When Zr on the Ga site (Zr_Ga) in monoclinic Ga2O3 (on the 4i site with 6 O neighbours at a mean 2.00 Å, with the pure elements as reservoirs) is calculated with rev-vdW-DF2 with HSE06 band edges (remark: not checked against measurements), the ΔH_f (E_F = E_VBM + E_g/2) is -4.55 eV and the ground-state defect charge for E_F − E_V = E_g/2 is 1 e.
We ran TASK on r²SCAN+rVV10 geometries on a shorted capacitor of polar (Pca21) Hf0.5Zr0.5O2 (001) between W(110) electrodes (8 cation planes thick, ordered alloy, bcc W strained to fit the film, abrupt single-domain model, polarization counted from cubic fluorite, with 1/2 O added for each outermost cation at its top interface) (remark: not checked against measurements; such voltages were far off in lab checks, mostly with the wrong sign) and found that its built-in potential V_bi (n-type Schottky barrier at the top electrode minus that at the bottom, at D = 0) is -0.15 V.
When the gas-phase reaction ZrCl3(OtBu) → ZrCl3 + OtBu is calculated with ωB97M-V//PBE0-D3(BJ) (remark: not checked against measurements), the bond-breaking enthalpy at 298 K is 495.8 kJ/mol, the Gibbs free energy of reaction at 298 K and 1 bar is 445 kJ/mol, the Gibbs free energy of reaction at 500 K and 1 bar is 407 kJ/mol and the Gibbs free energy of reaction at 700 K and 1 bar is 371 kJ/mol.
We ran r2SCAN meta-GGA on a Ga atom (bonded to 4 O; 2.63 Å from the defect) at an O vacancy holding two H (charge 0; as two H on metals; the missing O was bonded to 1 In and 2 Ga; nearest metals Ga at 1.9 Å, In at 2.4 Å, In at 3.1 Å, Ga at 3.3 Å and Ga at 3.4 Å) in amorphous In-Ga-O with In:Ga = 1:2 (remark: such values missed their lab check; a learned potential made the glass; includes a lasting rearrangement of the glass) and found that its ⁷¹Ga C_Q is -10.7 MHz and its EFG tensor asymmetry is 0.68.
We ran RPBE//r²SCAN+rVV10 on the etch reaction ScF3(s) + CH4(g) → ScF2(CH3)(g) + HF(g) of crystalline ScF3 [Pm-3m] (remark: only r2SCAN+rVV10 has a lab check's verdict) and found that its overall reaction energy, normalised to the number of atoms removed is 5.05 eV.
When the CsCl-type IrAl(110) / 7 atomic planes of Ti-terminated rock-salt TiN(111) / CsCl-type IrAl(110) junction (listed from the bottom up, matched at 6:10:6 surface cells, strained by up to 1.3%, each crystal's close-packed rows turned from the last one's by 19° then 19°) is calculated with r²SCAN + Landauer transport (remark: this method missed its lab check on sharp joins of pure metals; an idealized interface), the resistance-area product is 10.3 fΩ m², the electron reflection coefficient R (mean) is 75.8 % and the ballistic Landauer conductance per unit area is 0.07329 ×10¹⁵ S/m².
When C on O's site next to Mg on Hf's site in HfO2 [Pca21] (in its lowest form at each charge) is calculated with DD-r²SCAN (remark: the supercell may bias an open shell's anisotropy; not checked against measurements), the dE_f/dε_∥ ((001) biaxial strain, tension positive, charge state +1, E_F = E_VBM) is -25 meV/% and the strain derivative of the defect formation energy under uniaxial tension along [100], charge state +1, Fermi level at the VBM is 37 meV/%.
We ran r²SCAN+rVV10 on Si5H12 adsorbed on α-cristobalite SiO2(101) with 4.9 single silanols per nm² (coverage 0.61 per nm², intact) (remark: some Bader basins are ill defined) and found that its net atoms-in-molecules (Bader) charge on the adsorbate is 0.04 e.
When a Zn atom (neighbours O at 1.98, 2.00 and 2.12 Å; H at 1.60 Å; nearest metal Ga at 2.85 Å; 1.6 Å from the defect) at an O vacancy holding one H (charge +1; as H on metal; the missing O was bonded to 2 In, 1 Ga and 1 Zn; nearest metals Zn at 1.9 Å, In at 2.2 Å, Ga at 2.4 Å, In at 2.6 Å and Zn at 3.1 Å) in amorphous In-Ga-Zn oxide (In:Ga:Zn = 2:1:2) is calculated with r2SCAN meta-GGA (remark: such values missed their lab check; a learned potential made the glass), the ⁶⁷Zn NQCC (C_Q) is 27.7 MHz and the EFG tensor asymmetry is 0.62.
When polar orthorhombic (Pca21) Hf0.5Zr0.5O2 with Lu on 12.5% of the cation sites and Nb on 12.5% of the cation sites (stress-free, one quasi-random Hf12Zr12Lu4Nb4O64 cell, uniform polarization reversal with oxygen crossing the cation planes, through Pbcm) is calculated with r2SCAN meta-GGA (remark: not checked against measurements), the transition-state energy for polarization switching, relative to the initial polar state is 145.9 meV per formula unit, the energy of the switched state referenced to the as-built state, dopants staying on the same sites is 0.3 meV per formula unit and the half the switched polarization along c is 68.4 μC/cm².
When isolated Mo atom on suspended pristine bilayer SiO2 (hexagonal) (where it lands) is calculated with r²SCAN+rVV10 (remark: this method missed its lab check), the vertical distance from the sheet midplane is 4.67 angstrom.
We ran HSE06 (relaxed in HSE06) on interstitial H in amorphous In-Ga oxide (In:Ga = 1:5) (mean over sites) (remark: a learned potential made the glass; not checked against measurements; the RPA puts such levels lower in energy) and found that its (+1/-1) CTL below the CBM (hydridic H only at charge -1) is -0.48 eV.